* hydroxylated hexagonal La2O3(0001), with 10.0 OH per nm², band of the O-H stretch of weakly hydrogen-bonded OH bonded to Hf and two La (one mode per cell) at the reacting site before the step O-HfCl3* + H2O → O-HfCl2(OH)* + HCl (earlier: HfCl4 binds at O-H and loses Cl as HCl), 1.2 nm² cell: DFT-PBEsol (remark: not checked against measurements; one of several forms of this termination) I_IR per cell (E ⊥ surface) 18 km/mol
* the reaction SiH3N(CH3)2* → N(CH3)2* + SiH3* on Si-terminated Mo3Si(110) precovered with 5.9 I per nm², 1.35 nm² cell: rev-vdW-DF2 (remark: this method missed its lab check on clean surfaces' barriers; the layer rearranges into a higher form than its reference, and a lower one may exist; it binds differently on the clean surface) difference in gas-referenced transition-state energy between the covered and clean surfaces (covered − clean) 2.57 eV
* IGZO in P2/m, N_i center, Ga and Zn ordered in rows, charge 0, spin 1/2, about Cs symmetry, nucleus: Zn with 4 O at 1.96 to 1.99 Å, 3.22 Å from the atom with the most spin, mean of 2 alike: r2SCAN on HSE06 geometries zinc-67 nuclear quadrupole coupling constant (NQCC) 9.73 MHz, Voronoi atomic spin population ρ 0.001 electrons
* gallium zinc oxide (amorphous, 5 Ga per 1 Zn), O atom (bonded to 2 Ga and 1 Zn at 1.84 to 2.16 Å), defect-free, melt-quenched sample 7: LAK on r2SCAN geometries (remark: such values missed their lab check; a learned potential made the glass) ¹⁷O quadrupole coupling constant (C_Q) 5.47 MHz